First-principles data

Compound, Symmetry, Method, Result
Zr7Sn, Fm-3m, DFT (r2SCAN), D(EF) 1.29 per eV per atom
PdSb2Th6, "P-62m, hexagonal", r2SCAN+rVV10, σ_abs/V for a small spherical nanoparticle in water at λ = 400–700 nm 18 μm²/μm³; σ_abs/V for a small spherical nanoparticle in water at λ = 700–1350 nm 3.1 μm²/μm³
HfNi2Sc3, "Pmc21, orthorhombic", DFT (r2SCAN), CIE 1976 lightness 76; CIE 1976 a* coordinate -1; yellowness (b*) 5; chroma C* 5
Co2NiZr2, "C2/c, monoclinic", DFT (r2SCAN), net magnetization 0.00 μB/atom
Na2RaCoV2O8, P-3, r2SCAN+U shifted to the HSE06 gap, optical absorption edge at 1 μm⁻¹ (direct transitions only) 4.05 eV; calculated blueshift of the absorption onset from the bandgap 0.33 eV; optical absorption edge at 10 μm⁻¹ (direct transitions only) 4.38 eV; α at 589 nm (direct transitions only) 0.00 per μm; theoretical maximum power conversion efficiency of a 0.5 μm thick solar cell from direct absorption 0.0 %
MgO3Zn2, "P-3m1, trigonal", DFT (r2SCAN), B/G 2.13; speed of longitudinal sound waves 7.13 km/s; transverse sound velocity 3.83 km/s; average speed of sound 4.28 km/s; Debye temperature TD 600 K; κ_min 1.8 W m⁻¹ K⁻¹
TiS, I41md, DFT (r2SCAN), zz component of the Ti electric-field-gradient tensor in its principal axis system 0.96 ×10²¹ V/m²; (Vxx − Vyy)/Vzz at the Ti site 0.21; modulus of the titanium nuclear quadrupole coupling e²Qq/h 5.76 MHz; highest Ti NQR frequency 1.23 MHz; zz component of the S electric-field-gradient tensor in its principal axis system 1.07 ×10²¹ V/m²; (Vxx − Vyy)/Vzz at the S site 0.80
Br2ClCu2Rb, "Cmcm, orthorhombic", r2SCAN+rVV10, atomic volume 26.1 Å^3/atom